First-principles data

rev-vdW-DF2//r2SCAN+rVV10 gives Ge2H6 adsorbed on model SiOCH: methylated a-SiO₂, 2.8 Si-CH₃ nm⁻², 1.4 OH nm⁻² (1.45 nm² surface unit cell) (remark: not checked against measurements; one patch of a glass that a learned potential made; the slab may have a lower form) a molecular adsorption energy, E(surface + molecule) − E(surface) − E(molecule) of -0.42 eV.
DD-r2SCAN predicts that a Co_Hf center in monoclinic hafnium dioxide [P2₁/c, No. 14] (total magnetization (μB): 3 for q = +2, 2 for q = +1, metastable minimum for q = +1) (remark: the same atoms are lower as another defect; the spin is unsure) has a ΔQ (+2/+1) of 3.51 amu^½ Å and a maximum atomic displacement between charge states +2 and +1 of 0.16 Å.
r2SCAN+rVV10 + SOC gives substitutional defect C_O in an unsupported BiOCl sheet one monolayer thick (remark: one charge is never the lowest in HSE06 (negative U); such values missed their lab check) an ε(1-/0) − E_v of 1.58 eV, an E_c − ε(1-/0) of 1.27 eV, a (0/-1) transition level referenced to vacuum of -6.16 eV, an ε(2-/1-) − E_v of 1.28 eV, an E_c − ε(2-/1-) of 1.57 eV and a (-1/-2) transition level referenced to vacuum of -6.46 eV.
ωB97M-V without VV10//ωB97X-D3(BJ) gives gaseous SiCl(NH2)2 (name: diamidochlorosilicon) (remark: not checked against measurements) a static electronic polarizability (α_xx + α_yy + α_zz)/3 of 9.45 Å^3.
RPBE on rescaled r2SCAN geometries gives the O-O pair (interstitial O) in Cu [Fm-3m] (108-site supercell) (remark: not checked against measurements; only an order of magnitude, with no vibrational entropy) a log10 of the equilibrium association constant K = [XY]/([X][Y]) in dilute solution at 100 °C (pair and free-solute concentrations per host atom) of 4.5 and a log10 of the equilibrium association constant K = [XY]/([X][Y]) in dilute solution at 400 °C (pair and free-solute concentrations per host atom) of 2.8.
LAK on r2SCAN geometries predicts that an In atom (neighbours O at 2.07, 2.11, 2.15 and 2.22 Å; nearest metal In at 3.12 Å; 2.15 Å from the defect) with the most spin in its sphere at an O vacancy (charge +1; the missing O was bonded to 2 In and 2 Zn; nearest metals In at 2.1 Å, Zn at 2.2 Å, In at 2.3 Å, Zn at 2.5 Å and Zn at 3.5 Å) in a-InGaZnO (In:Ga:Zn = 2:1:1) (remark: a learned potential made the glass; it may ionize in a larger cell; this form is never the stable one in HSE06) has a site-projected s spin magnetisation (PAW sphere) of 0.058 electrons, a spin-up minus spin-down p occupancy of the atom's PAW sphere of 0.038 electrons and a d component of the site-projected spin magnetisation (PAW sphere) of 0.009 electrons.
r2SCAN+rVV10 predicts that the band of the bend of GeH bonded to Ge and two Si (2 modes per cell) at the reacting site after the step Si2H6(g) → Si2H5* + H* (at two bonded surface atoms (bare Ge and bare Ge)) on Si(110) slab with H atoms on the remaining surface sites (1.3 nm² supercell) (remark: not checked against measurements; this method's intensities are noisy on Si and Ge, and weak ones by twofold or more; the product may have lower forms) has an IR band intensity per simulation cell (electric field along the surface normal) of 1.5 km/mol.
RPBE-D3//r2SCAN+rVV10 gives MeOH adsorbed on hydroxylated bixbyite In2O3(111), with 3.4 bridging OH per nm² (molecular adsorption, coverage 0.56 nm⁻²) (remark: not checked against measurements) an adsorbate binding energy E_b (more negative = stronger binding) of -0.90 eV.
B2GP-PLYP-D3(BJ)//ωB97X-D3(BJ) predicts that the gas-phase dissociative electron attachment e⁻ + SiH3(CH2tBu) → SiH3 + CH2tBu⁻ (remark: not checked against measurements) has a 0 K thermochemical threshold energy of 3.53 eV.
CCSD(T)//ωB97X-D3(BJ) predicts that the dissociation of GeH₂FCl into GeH₂Cl and F in the gas phase (remark: not checked against measurements) has a BDE at 0 K of 5.44 eV.
r2SCAN ΔSCF gives an O atom (neighbours Zn at 1.93 Å (which has 4 O), Zn at 1.94 Å (4 O), In at 2.01 Å (5 O), Zn at 2.16 Å (5 O)) in a-InGaZnO (In:Ga:Zn = 4:1:1) (quenched sample no. 1, free of defects) (remark: not checked against measurements; a learned potential made the glass) a core-electron binding energy shift ΔCEBE of O 1s from the O mean in the defect-free film of 0.02 eV.
detailed balance with unit sticking on r2SCAN+rVV10//rev-vdW-DF2 gives SiF₃N(CH₃)₂ adsorbate on TaSi₂(101̄2), Si-terminated (remark: the same calculation in rev-vdW-DF2 missed its lab check on binding energies) a log10 of the desorption rate constant in s⁻¹ at 200 °C of 11.3, a log10 of the desorption rate constant in s⁻¹ at 300 °C of 12.3 and a log10 of the desorption rate constant in s⁻¹ at 400 °C of 12.9.